NiAgGa4 in P4/mmm, -3% strain along [001], no Poisson relaxation by DFT-PBEsol => D(E) averaged from about 0.2 eV below to about 0.2 eV above EF 0.326 states/eV per atom, tension-positive uniaxial stress -3.699 GPa
Rh2CoSn in I4/mmm by DFT-HSE06 => D(E) averaged from about 0.2 eV below to about 0.2 eV above EF 0.283 states/eV per atom, spin polarisation of the electronic states near the Fermi level 0.15 %, maximum site-projected spin moment 2.315 Bohr magnetons
Al2CoSn in P63/mmc, at the lattice parameters of Mg2CoSn by DFT-r2SCAN => D(E) averaged from about 0.2 eV below to about 0.2 eV above EF 0.386 states/eV per atom, spin polarisation of the electronic states near the Fermi level 35.38 %, maximum site-projected spin moment 1.162 Bohr magnetons
Y3PdIn5 in P-62m by PBEsol+SOC => D(E) averaged from about 0.2 eV below to about 0.2 eV above EF 0.310 states/eV per atom
MoWCo4Ni2 in Cmmm, biaxially strained by +1.2% in the (010) plane by DFT-r2SCAN => D(E) averaged from about 0.2 eV below to about 0.2 eV above EF 1.099 states/eV per atom, strain energy per atom 3.638 meV atom⁻¹, ⟨σ∥⟩ (tension positive) 3.962 GPa
Hf2MoCd in P4/mmm by WC => D(E) averaged from about 0.2 eV below to about 0.2 eV above EF 0.757 states/eV per atom, avg. Fermi velocity vF 3.760 10⁵ m/s
Ca2Rh3Pt in R-3m, at 2.5 GPa by r²SCAN-L => D(E) averaged from about 0.2 eV below to about 0.2 eV above EF 0.782 states/eV per atom
PtRh3Al4 in Im-3m by DFT-r2SCAN => D(E) averaged from about 0.2 eV below to about 0.2 eV above EF 0.502 states/eV per atom
CoCu4Ag4 in I4/mmm by DFT-PBEsol (remark: not the ground state) => D(E) averaged from about 0.2 eV below to about 0.2 eV above EF 0.735 states/eV per atom, spin polarisation of the electronic states near the Fermi level -62.11 %, Voigt–Reuss–Hill shear modulus 39.46 GPa, Young's modulus E in the Hill approximation 108.2 GPa, elastic stiffness c11 198.3 GPa, elastic stiffness c12 95.00 GPa
Sr2CuAuIn4 in Amm2 by vdW-DF3-opt1 (remark: doubtful) => D(E) averaged from about 0.2 eV below to about 0.2 eV above EF 0.435 states/eV per atom
Lu2RuIr in Fm-3m by DFT-PBEsol => D(E) averaged from about 0.2 eV below to about 0.2 eV above EF 0.433 states/eV per atom, avg. Fermi velocity vF 7.861 10⁵ m/s, Hill-averaged Poisson ratio 0.298, polycrystalline longitudinal sound velocity 4.097 km/s, S-wave velocity of the polycrystalline material 2.197 km/s, Debye temperature from elastic wave velocities 279.1 K
Ga4AlN2Sb3 in R3m by DFT-r2SCAN => D(E) averaged from about 0.2 eV below to about 0.2 eV above EF 0.137 states/eV per atom
Al5N3P2 in I4/mmm, at the lattice parameters of Al5N3As2 by SOGGA => D(E) averaged from about 0.2 eV below to about 0.2 eV above EF 0.181 states/eV per atom
NbMoGa6 in P4/mmm, at the lattice parameters of NbMoAl6 by DFT-PBEsol => D(E) averaged from about 0.2 eV below to about 0.2 eV above EF 0.367 states/eV per atom, spin polarisation of the electronic states near the Fermi level 39.68 %, Voigt–Reuss–Hill shear modulus 70.84 GPa, Young's modulus E in the Hill approximation 181.0 GPa, elastic stiffness c11 192.7 GPa, elastic stiffness c12 134.5 GPa
Sc2Cu6Ge in C2/m by rSCAN => D(E) averaged from about 0.2 eV below to about 0.2 eV above EF 0.488 states/eV per atom
Sr2MgCd3 in Cm by DFT (LDA) => D(E) averaged from about 0.2 eV below to about 0.2 eV above EF 0.669 states/eV per atom
Sr2CuO2Cl2 in I4/mmm by DFT (LDA) => D(E) averaged from about 0.2 eV below to about 0.2 eV above EF 0.126 states/eV per atom
Y3ScGeBiSe2 in Pm by DFT-r2SCAN => D(E) averaged from about 0.2 eV below to about 0.2 eV above EF 0.273 states/eV per atom
Ba3GeAlSn2 in Imm2 by HISS => D(E) averaged from about 0.2 eV below to about 0.2 eV above EF 0.446 states/eV per atom
La2Ni2Ag in Cmmm by r²SCAN-L => D(E) averaged from about 0.2 eV below to about 0.2 eV above EF 0.779 states/eV per atom
In2B2As3Sb in Fmm2, at 2 GPa by PBEsol+D3(BJ) => D(E) averaged from about 0.2 eV below to about 0.2 eV above EF 0.081 states/eV per atom
Na2ScTiO4 in P2/m by DFT-r2SCAN => D(E) averaged from about 0.2 eV below to about 0.2 eV above EF 0.255 states/eV per atom, spin polarisation of the electronic states near the Fermi level 99.29 %, maximum site-projected spin moment 0.803 Bohr magnetons
V2WMn2 in R-3m by DFT-HSE06 => D(E) averaged from about 0.2 eV below to about 0.2 eV above EF 0.539 states/eV per atom, Voigt–Reuss–Hill shear modulus 127.4 GPa, Young's modulus E in the Hill approximation 328.9 GPa, elastic stiffness c11 423.5 GPa, elastic stiffness c12 162.8 GPa, elastic stiffness c13 189.3 GPa
AuCu2Sn4 in R-3m by DFT-PBEsol => D(E) averaged from about 0.2 eV below to about 0.2 eV above EF 0.395 states/eV per atom
1T''-NbTe2 by MS-B86bl => D(E) averaged from about 0.2 eV below to about 0.2 eV above EF 0.401 states/eV per atom
Au3Hg4 in I4/mmm by DFT-r2SCAN => D(E) averaged from about 0.2 eV below to about 0.2 eV above EF 0.342 states/eV per atom
V7Rh in I4/mmm by r²SCAN+rVV10 => D(E) averaged from about 0.2 eV below to about 0.2 eV above EF 0.863 states/eV per atom
CsCl-type RhIn by DFT-PBEsol => D(E) averaged from about 0.2 eV below to about 0.2 eV above EF 0.611 states/eV per atom, avg. Fermi velocity vF 3.790 10⁵ m/s
Pd3Cu2In2 in R-3m by DFT-HSE06 => D(E) averaged from about 0.2 eV below to about 0.2 eV above EF 0.286 states/eV per atom
CdLaAu2Zn2 in P-3m1, [11-20] axis strained uniaxially by +2.25% by DFT-HSE06 => D(E) averaged from about 0.2 eV below to about 0.2 eV above EF 0.436 states/eV per atom, strain energy per atom 3.080 meV atom⁻¹, tension-positive uniaxial stress 1.988 GPa
Mo3Al4 in I4/mmm by DFT-PBEsol => D(E) averaged from about 0.2 eV below to about 0.2 eV above EF 0.678 states/eV per atom, Voigt–Reuss–Hill shear modulus 72.10 GPa, Young's modulus E in the Hill approximation 188.4 GPa, elastic stiffness c11 210.3 GPa, elastic stiffness c12 161.4 GPa, elastic stiffness c13 118.5 GPa
Nb3TaVN5 in Cm by DFT-r2SCAN (remark: doubtful: the average over energy may be far from the value at the Fermi level itself, and can even change the other way) => D(E) averaged from about 0.2 eV below to about 0.2 eV above EF 0.102 states/eV per atom